First-principles data

| Formula | Symmetry | Case | Theory | Result |
|---|---|---|---|---|
| tetragonal tungsten disilicide | #139 | (110) face, thickness t = 6.8 Å | DFT (PBEsol) | E_surf 2.52 J/m^2 |
| BaSr2CdFe2O6 | Cm | - | vdW-DF-cx | ΔE_f -2.14 eV atom⁻¹ |